Compound, Space group, System, Functional, Remark, Result
an extra Ni atom in amorphous silicon oxycarbide with 9% C and no H, -, "charge +1, mean over cells", PBEsol on r²SCAN geometries, not checked against measurements; the glass is a bond-switching model, diffusion barrier for 10 Å of travel starting at the global-minimum site 1.17 eV
W_i in amorphous GeS2, -, averaged over the lowest-energy site in each cell, PBEsol on r²SCAN geometries, not checked against measurements; a learned potential made the glass; the guest binds to a flaw of the glass in some cells; inside a band, (4+/2+) defect level above the top of the valence band -0.86 eV
Ti2AlC, "P6_3/mmc, #194", "vacancy-mediated Y diffusion, substituting for Al, as a complex with a vacant Al site", RPBE on r²SCAN geometries, not checked against measurements, solute–vacancy binding enthalpy at 0 K (positive when the pair is bound) -0.02 eV
SiO2 (amorphous) on Ga2O3(-201) (β phase), -, Ga atom (bonded to 1 H at 1.60 Å and 3 O at 1.81 to 1.88 Å; bonded to the added H; 0.6 Å into the β-Ga2O3 from the interface) at interstitial H (charge -1; 1.1 Å into the β-Ga2O3 from the interface) in a stack, PBEsol ΔSCF on HSE06 geometries, atoms' shifts narrowly missed their lab check; one small model of the interface; includes a wider rearrangement of the stack; a lower structure may be missing, total Ga 2p core-level shift referenced to the mean line of defect-free β-Ga2O3 -0.53 eV; initial-state part of the Ga 2p shift (relative to the mean line inside the β-Ga2O3 without the defect) -0.32 eV; final-state (screening) part of the Ga 2p shift (relative to the mean line inside the β-Ga2O3 without the defect) -0.21 eV
B4C, "Cm, #8", "Cl incorporated on the C sublattice (Cl_C), substitutional site 2a, coordination number 4 with B ligands, mean bond length at the site 1.56 Å", DFT (r2SCAN), this charge state isn't settled, Bader charge on Cl for defect charge state q = +3 -0.78 e
"InN (10-10) surface, otherwise clean", -, "reaction H* + H* → H2(g) (recombinative desorption) at two bonded surface atoms (In-H and N-H), 1.61 nm² surface cell", transition-state theory on r²SCAN+rVV10, this method missed its lab check on barriers, base-10 logarithm of the barrier-crossing rate constant in s⁻¹ at 400 °C -4.1; base-10 logarithm of the barrier-crossing rate constant in s⁻¹ at 550 °C -0.9; base-10 logarithm of the barrier-crossing rate constant in s⁻¹ at 700 °C 1.3
reaction Ti(CH3CH(CH3)O)2* → Ti(CH3CH(CH3)O)(CH3C(CH3)O)* + H* on Si/Ti-terminated C54-TiSi2(131) (axes a < b < c), -, -, r²SCAN+rVV10//rev-vdW-DF2, this method puts whole depositions too far uphill, reaction energy at infinite separation of the adsorbed species 0.45 eV
Ti3SiC2, "P6_3/mmc, #194", "vacancy-mediated Cr diffusion, substituting for Si, as a complex with a vacant Si site", PBEsol on r²SCAN geometries, the same calculation in r2SCAN missed its lab check, Ea for diffusion at constant cv 0.83 eV
"(-111) surface of monoclinic HfO2, originally clean, then dosed with 0.8 HF per nm²", -, "recoil ejection of F from the surface, fluorine at a depth of 0.81 Å from the slab's highest atom, attached through 2 F–Hf bonds, recoiling perpendicularly outward, 0 K, 1.31 nm² cell", DFT (r2SCAN), on a coarse k-mesh that may miss the band edges, theoretical bandgap (Eg) of the slab model before recoil momentum is imparted 4.59 eV
F-43m GaSb host with scandium incorporated at 3.12% of the gallium lattice positions (5.5×10²⁰ cm⁻³), -, "periodic doping, neutral charge state, lattice vectors held at pristine r2SCAN+rVV10 values, SOC off", DFT (r2SCAN), not checked against measurements, center of gravity of the scandium d level in the conduction band referenced to the valence band maximum 1.39 eV; Sc d-band minimum in the conduction band (relative to EV) 0.95 eV; E_max(Sc d level in CB) − Ev 2.16 eV; electron filling of the scandium d level resonant with the conduction band 0.0 %; percentage scandium character of the resonant Sc d level in the conduction band 44 %
"Ni adatom, Se side, on free-standing monolayer Janus 2H-WSSe", -, -, rev-vdW-DF2, -, favoured charge state q for EF in the middle of the gap 0.00 e
the third transition state in the aqueous cleavage of the Si-O bond of Si(CH3)(OH)2-OSiH3 (a cluster model of a low-k organosilicate) by HF, -, "4 further explicit waters, etchant at 1 mol/L, associative path; at this point: Si-O breaks", ωB97M-V/SMD//B3LYP-D4, -, Wiberg bond index (WBI) for the Si-O bond to the departing group 0.17; IAO partial charge of the central Si 1.86 e; leaving-oxygen IAO charge -0.88 e
gas-phase dissociative electron attachment e⁻ + V(NtBu)H3 → VH3⁻ + NtBu, -, -, ωB97M-V//ωB97X-D3(BJ), "not checked against measurements; unsure, as CCSD(T) disagrees; the double hybrid and the other functionals disagree", thermochemical threshold at 0 K 2.32 eV
amorphous Hf0.5Zr0.5O2/amorphous SiO2 heterostructure, -, Zr atom (bonded to 5 O at 1.97 to 2.81 Å; 3.9 Å from the defect's centre; 2.3 Å into the amorphous Hf0.5Zr0.5O2 from the interface) at an O vacancy (charge -2; 5.6 Å into the amorphous Hf0.5Zr0.5O2 from the interface) in a stack, HSE06 ΔSCF, atoms' shifts narrowly missed their lab check; one small model of the interface; includes a wider rearrangement of the stack, Zr 3d XPS peak shift toward higher binding energy from the average position inside the amorphous Hf0.5Zr0.5O2 before the defect is introduced -2.26 eV
rhombohedral YOF, -, K incorporated on the Y sublattice (K_Y), DD-RSH-CAM, the host's gap may be too wide, (1+/1−) defect level above the top of the valence band 2.73 eV; (1+/1−) defect level below the bottom of the conduction band 5.80 eV; (1−/2−) defect level above the top of the valence band 3.08 eV; (1−/2−) defect level below the bottom of the conduction band 5.45 eV
Ni2Al3, P-3m1, "Rh migration by the vacancy mechanism, on Al's site, paired with a vacancy of Al", RPBE on r²SCAN geometries, the same calculation in r2SCAN missed its lab check, Ea for diffusion at constant cv 0.93 eV
WS2, -, "recoiling S atom, 2H polytype, bonded to 3 W, 150-atom cell at 0 K, at r2SCAN+rVV10's lattice, kicked along [-1 0.24 0.76 0.03], 38° from pointing at a bonded neighbour, on a line that passes 0.9 Å from the S atom 3.0 Å ahead, one trajectory after a recoil of 20.6 eV", r²SCAN molecular dynamics, -, primary knock-on atom (PKA) kinetic energy Ek at a simulation time of 443.43 fs 0.62 eV
beta-Si3N4 (10-10) (clean surface), -, "surface N atom (bonded to 3 Si; 2.0 Å below the adsorbate-free surface's top heavy atom; N-Si 1.74 to 1.77 Å; one of 2 alike) beside reacted SiH4 (split into SiH3 (on N) and H (on Si)), at a coverage of 0.76/nm²", r²SCAN ΔSCF on r²SCAN+rVV10 geometries, "its lab check passed, but had no case like this; other products may be lower", "N 1s core ionization energy (relative to the vacuum level of the surface with no adsorbate, calibrated using one experimental peak) 403.25 eV; XPS chemical shift of N 1s from the substrate component -0.26 eV; ΔBE_initial(N 1s) vs. substrate peak -0.11 eV; N 1s final-state shift vs. the substrate line -0.15 eV"
amorphous In-Zn oxide (In:Zn = 1:3), -, "O atom (of a hydroxyl; neighbours Zn at 2.00 Å (which has 4 O), Zn at 2.01 Å (4 O), Zn at 2.07 Å (5 O); H at 0.968 Å; 0.97 Å from the defect) at an O vacancy holding two H (charge +2; as one H on metal and a hydroxyl; the missing O was bonded to 3 In and 1 Zn; nearest metals Zn at 1.7 Å, In at 2.0 Å, In at 2.6 Å, In at 3.0 Å and In at 3.6 Å)", DFT (r2SCAN), "not checked against measurements; a learned potential made the glass; without the cell's charged background, about 0.2 eV higher per unit of positive charge; with the core hole its sign may differ", "initial-state contribution to the O 1s binding energy shift from the average over O atoms in the defect-free film 1.19 eV; O 1s BE shift (initial state only, same atom, defective minus pristine) 1.44 eV"
bare Pt(111) surface, -, "Si atom (in SiH3; bonded to 3 H, and to Pt of the surface) of the adsorbed product of the step SiH4 → SiH3* + H*, at a coverage of 0.94/nm²", r²SCAN ΔSCF on r²SCAN+rVV10 geometries, "its lab check passed, but had no case like this; the program warned about the relaxation's electronic state; the product may have lower forms", "EB(Si 2p3/2) (EF = 0, calibrated to one experimental line) 98.99 eV"
bare Rh(111), -, "C atom (bonded to 2 H and 2 C) of intact adsorbed CpH, coverage 1.01 per nm²", RPBE ΔSCF on r²SCAN+rVV10 geometries, not checked against measurements, "core-level C 1s binding-energy shift (relative to C bonded to 2 H and 2 C in gaseous CpH, after adding the adsorbate-free surface's work function) -1.71 eV"
wurtzite AlN, "P6_3mc, #186", "Sr incorporated on the Al sublattice (Sr_Al), overall spin moment 1 μB when the defect charge is 0, 0 μB when it is -1", HISS, such values missed their lab check, photoluminescence linewidth at 0 K for recombination of a conduction-band electron with the defect in charge state 0 0.53 eV; emission FWHM at 0 K for hole capture in charge state -1 0.52 eV
"monoclinic ZrO2 of space group P21/c doped with Y (12.5% of cation sites) and Ge (6.25% of cation sites), compensated by vacancies on 3.12% of O sites", -, "zero external stress, random alloy modelled by one Zr26Y4Ge2O62 SQS", DFT-PBEsol, not checked against measurements; the polar phase is strongly distorted, ΔE relative to the polar Pca2_1 phase -14.6 meV per formula unit
Se vacancy plus one Cl atom near the interface of amorphous HfO2 on monolayer WSe2, -, "located in the single layer of WSe2, 1.6 Å off interface #1", HSE06+D3(BJ), one site in one model; its depth differs with its charge; this method missed its lab check, "isotropic hyperfine coupling constant A_iso of the 183W nucleus with the most spin density, charge state -2 -12.7 MHz"